LAK on r²SCAN geometries gives heavily nitrogen-doped 3C-SiC (F-43m, doping concentration 1.5×10²¹ cm⁻³, 3.12% Si-site substitution) (periodic dopant array, charge state q = 0, cell fixed to the undoped r2SCAN lattice, local symmetry 3m, no SOC) (remark: not checked against measurements) a shift of the conduction band minimum on doping, referenced to the host atomic cores of 0.111 eV, a spectral weight PKm(k) of the conduction band edge state of 86 %, a proportion of the CBM wavefunction residing on N of 2.4 % and a CB edge exchange splitting (minority spin minus majority spin) of -0.042 eV.
HSE06 on r²SCAN geometries predicts that crystalline InGaZnO4 (R3m) at a substitutional Se doping level of 3.1×10²¹/cm³ (O-site fraction 6.25%) (crystal with Ga and Zn in separate layers, periodic array of neutral dopants, site beside 1 Ga and 3 Zn, at the undoped r2SCAN lattice, site symmetry 3m, no spin-orbit coupling) (remark: not checked against measurements; another form is close in energy, and other methods may prefer it) has a shift of the conduction band minimum on doping, referenced to the host atomic cores of 0.118 eV, a spectral weight PKm(k) of the conduction band edge state of 92 % and a proportion of the CBM wavefunction residing on Se of 2.6 %.